First-principles data

monoclinic HfO2 [P21/c], zirconium–vacancy defect pair (Zr_Hf–V_O), O site surrounded by 3 Hf atoms averaging 2.08 Å away, m_tot(q = +2) = 0 μB, m_tot(q = +1) = 1 μB / DFT (r2SCAN) (remark: such barriers missed their lab check, and real ones can be far lower) / classical electron-capture energy barrier from the crossing of the configuration-coordinate curves, initial charge +2 0.13 eV / electron capture barrier from Marcus theory (initial charge state +2) 0.10 eV
4H-SiC [P63mc], interstitial H, net spin 1 μB at charge 0 and 0 μB at charge -1, in a metastable form at charge -1 / HISS (remark: one charge is never the lowest (negative U); such barriers missed their lab check, and real ones can be far lower) / classical electron-capture energy barrier from the crossing of the configuration-coordinate curves, initial charge 0 0.65 eV / electron capture barrier from Marcus theory (initial charge state 0) 0.60 eV / Marcus activation energy for hole capture by the defect in charge state -1 0.16 eV
beta-Si3N4, arsenic substituting for silicon, net magnetization 1 μB (q = -4), 0 μB (q = -5) / hybrid DFT (HSE06) (remark: it has rearranged away from the named sites; one charge is never the lowest (negative U); an unsure charge correction; the carrier changes its orbital on the way; such barriers missed their lab check, and real ones can be far lower) / classical electron-capture energy barrier from the crossing of the configuration-coordinate curves, initial charge -4 0.16 eV / electron capture barrier from Marcus theory (initial charge state -4) 0.11 eV
c-Si, germanium–hydrogen defect pair (Ge_Si–H_i), net magnetization 1 μB (q = 0), 0 μB (q = -1), metastable geometry for q = 0 / DD-r2SCAN (remark: one charge is never the lowest (negative U); from an extrapolated curve; such barriers missed their lab check, and real ones can be far lower) / classical electron-capture energy barrier from the crossing of the configuration-coordinate curves, initial charge 0 0.79 eV / classical hole capture barrier at charge -1 from the configuration coordinate diagram 0.25 eV
α-quartz SiO2 [P3221], oxygen–silicon divacancy (V_O–V_Si), net magnetization 1 μB (q = -1), 0 μB (q = -2) / HISS (remark: it has rearranged away from the named sites; the carrier changes its orbital on the way; such barriers missed their lab check, and real ones can be far lower) / classical electron-capture energy barrier from the crossing of the configuration-coordinate curves, initial charge -1 1.31 eV / electron capture barrier from Marcus theory (initial charge state -1) 1.28 eV / Marcus activation energy for hole capture by the defect in charge state -2 1.94 eV